Task: estimate the r2SCAN meta-GGA result for phenakite-type Li₂BeF₄.
Answer: frequency ω of the strongest infrared-active mode 780 cm^-1, maximum IR mode intensity 721 km/mol, total infrared absorption intensity 2426 km/mol and ωLO,max 920 cm^-1

Q: What does r2SCAN meta-GGA give for BaW₂TeO₉ (space group P2₁, No. 4)?
A: The frequency ω of the strongest infrared-active mode is 585 cm^-1, the maximum IR mode intensity is 1144 km/mol, the total infrared absorption intensity is 11572 km/mol and the ωLO,max is 954 cm^-1.

Q: What does r²SCAN+U and HSE06 give for MnCr(PO₄)₂ (space group P2₁/m, No. 11)?
A: The frequency ω of the strongest infrared-active mode is 1090 cm^-1, the maximum IR mode intensity is 2230 km/mol, the total infrared absorption intensity is 11099 km/mol and the ωLO,max is 1239 cm^-1.

Task: estimate the r²SCAN+U and HSE06 result for BiCrTiO₆ (space group P4₂nm, No. 102).
Answer: frequency ω of the strongest infrared-active mode 430 cm^-1, maximum IR mode intensity 2641 km/mol, total infrared absorption intensity 11743 km/mol and ωLO,max 731 cm^-1

Q: What does r²SCAN+rVV10 and r²SCAN give for TlBi₂Cl₇ (space group P1̄, No. 2)?
A: The frequency ω of the strongest infrared-active mode is 80 cm^-1, the maximum IR mode intensity is 259 km/mol, the total infrared absorption intensity is 2542 km/mol and the ωLO,max is 284 cm^-1.

Q: What does r2SCAN meta-GGA give for MoO₃ (space group Pna2₁, No. 33)?
A: The frequency ω of the strongest infrared-active mode is 544 cm^-1, the maximum IR mode intensity is 2163 km/mol, the total infrared absorption intensity is 8481 km/mol and the ωLO,max is 1029 cm^-1.

Task: estimate the r²SCAN+rVV10 and HSE06 result for C6H4Cl2N2NiS (space group Pmma).
Answer: frequency ω of the strongest infrared-active mode 218 cm^-1, maximum IR mode intensity 199 km/mol, total infrared absorption intensity 1028 km/mol and ωLO,max 3228 cm^-1

Task: estimate the r²SCAN+rVV10 and r²SCAN result for LaGaSe₂ (space group Pm, No. 6).
Answer: frequency ω of the strongest infrared-active mode 135 cm^-1, maximum IR mode intensity 347 km/mol, total infrared absorption intensity 1115 km/mol and ωLO,max 239 cm^-1

Task: estimate the r²SCAN+rVV10 and r²SCAN result for BaLaCuTe3 (space group Cmcm).
Answer: frequency ω of the strongest infrared-active mode 120 cm^-1, maximum IR mode intensity 338 km/mol, total infrared absorption intensity 973 km/mol and ωLO,max 180 cm^-1

Q: What does r2SCAN meta-GGA give for Cs₂SnF₆ (space group P3̄m1, No. 164)?
A: The frequency ω of the strongest infrared-active mode is 540 cm^-1, the maximum IR mode intensity is 564 km/mol, the total infrared absorption intensity is 1483 km/mol and the ωLO,max is 577 cm^-1.

Task: estimate the r²SCAN+rVV10 and r²SCAN result for SrAu₂SnS₄ (space group I222, No. 23).
Answer: frequency ω of the strongest infrared-active mode 314 cm^-1, maximum IR mode intensity 397 km/mol, total infrared absorption intensity 1508 km/mol and ωLO,max 355 cm^-1

Task: estimate the r2SCAN meta-GGA result for Sr4Nb2O9 (space group P63/m).
Answer: frequency ω of the strongest infrared-active mode 644 cm^-1, maximum IR mode intensity 4752 km/mol, total infrared absorption intensity 12252 km/mol and ωLO,max 789 cm^-1

Q: What does r²SCAN+rVV10 and r²SCAN give for Sr₂ZnSb₂ (space group Cmc2₁, No. 36)?
A: The frequency ω of the strongest infrared-active mode is 148 cm^-1, the maximum IR mode intensity is 312 km/mol, the total infrared absorption intensity is 982 km/mol and the ωLO,max is 183 cm^-1.

Q: What does r2SCAN meta-GGA give for Sr₂(NO₃)(OH)₃ (space group P6̄2m, No. 189)?
A: The frequency ω of the strongest infrared-active mode is 1415 cm^-1, the maximum IR mode intensity is 2025 km/mol, the total infrared absorption intensity is 4335 km/mol and the ωLO,max is 3798 cm^-1.

Task: estimate the r²SCAN+U and HSE06 result for Sr₄FeSbO₈ (space group Cmmm, No. 65).
Answer: frequency ω of the strongest infrared-active mode 345 cm^-1, maximum IR mode intensity 2254 km/mol, total infrared absorption intensity 10765 km/mol and ωLO,max 757 cm^-1

Task: estimate the r²SCAN+U and HSE06 result for cubic perovskite KVF₃.
Answer: frequency ω of the strongest infrared-active mode 479 cm^-1, maximum IR mode intensity 771 km/mol, total infrared absorption intensity 1061 km/mol and ωLO,max 567 cm^-1